| Compound | Case | Functional | Remark | Result |
|---|---|---|---|---|
| amorphous InGaO_x (In/Ga = 1/1) | hydroxyl's O at interstitial H (charge +1) | LAK on r2SCAN geometries | such values missed their lab check; a learned potential made the glass; some sites include a lasting rearrangement of the glass | mean absolute ¹⁷O NQCC (C_Q) of 16 oxygen sites 5.71 MHz; minimum magnitude of the ¹⁷O quadrupolar coupling constant C_Q over 16 sites 3.71 MHz; largest absolute ¹⁷O NQCC (C_Q) of 16 oxygen sites 6.98 MHz; 1σ spread in the magnitude of C_Q(¹⁷O) across 16 sites 0.82 MHz; size of the quadrupole coupling C_Q of ¹⁷O (mean over the 3 sites where it's bonded to 2 In) 5.75 MHz; mean magnitude of the ¹⁷O quadrupolar coupling constant C_Q over the 5 sites coordinated by 2 In and 1 Ga 5.93 MHz |
| clean AlN(11-20) surface | reaction In (adatom) + Al (top layer) → In (top layer) + Al (adatom) (an adatom's exchange into the top layer), cell cross-section 1.07 nm² parallel to the surface | r2SCAN+rVV10 | not checked against measurements | E_a from an intermediate 3.39 eV; E_a,rev (from an intermediate) 0.35 eV |
| amorphous In-Ga-Zn-O (In:Ga:Zn = 3:1:2) | O atom (bonded to 1 In, 1 Ga and 2 Zn; 3.65 Å from the defect) at an O vacancy (charge +2; the missing O was bonded to 1 In, 2 Ga and 1 Zn; nearest metals Zn at 2.0 Å, In at 2.1 Å, Ga at 2.2 Å, Ga at 2.3 Å and In at 3.7 Å) | LAK on r2SCAN geometries | such values missed their lab check; a learned potential made the glass; includes a lasting rearrangement of the glass | ¹⁷O quadrupolar coupling constant C_Q -3.00 MHz |
| elementary step Si2H6* → SiH3SiH2* + H* on Si-covered Rh(111) with 9.9 preadsorbed Si atoms per nm² | 1.01 nm² of surface per periodic cell | r2SCAN+rVV10//rev-vdW-DF2 | the same calculation in rev-vdW-DF2 missed its lab check on clean surfaces' barriers; the slab's lower magnetic state isn't used | E_a from the adsorbed reactant 0.16 eV; E_TS − E(separately adsorbed products) 1.58 eV; TS energy vs. gas-phase reactant -0.24 eV |